MoIrGeSi [P4mm] by SG4 → enthalpy of formation -0.27 eV atom⁻¹
TaTiW₈ [P1̄] by DFT-PBEsol → enthalpy of formation -0.08 eV atom⁻¹